Computed values

compound	symmetry	case	method	remark	result
Sn–O bond cleavage in Sn(OH)3-OSn(OH)3 (a cluster model of SnO2) by HBr in aqueous solution	-	3 additional explicit water molecules, 1 M preassociated etchant, incoming ligand binds to the metal first	ωB97M-V/C-PCM//B3LYP-D4	this method missed its lab check; the metal has fewer neighbors than in many solids, so may react far more easily than its film; the metal may hold too few waters; ωB97M-V's barriers on metals are below measured ones; forms with a further bridge, which can be much lower, were left out	Gibbs free energy barrier at 25 °C (largest rise from the reactants or any preceding minimum) 48.2 kJ/mol; log10 of the pseudo-first-order Eyring rate constant per bond in s⁻¹ at 25 °C and 1 mol/L preassociated etchant 4.3
monoclinic HfO2	P21/c	interstitial Ru, net spin 2 μB at charge +2 and 1 μB at charge +1	DD-r2SCAN	the spin is unsure; the host also self-traps holes; such barriers missed their lab check, and real ones can be far lower	hole capture barrier Eb (classical, CCD, initial charge state q = +1) 1.51 eV; Marcus barrier for hole capture in charge state +1 1.46 eV